Simulation summary

Formula	Symmetry	Case	Functional	Result
monoclinic NaBaBO₃	C2/m	(110) surface plane	DFT (r2SCAN)	specific surface energy 0.7 J m-2
monoclinic Zn₂CoMnO₄	Pm	-	r²SCAN+U	bulk elastic modulus 140 GPa
Ag2RhSiSe5	P21/m	-	r²SCAN+rVV10	formation energy per atom -0.3 eV/atom
triclinic CrRuSbO₇	P-1	-	r²SCAN+U+rVV10	volume 11 Å³ per atom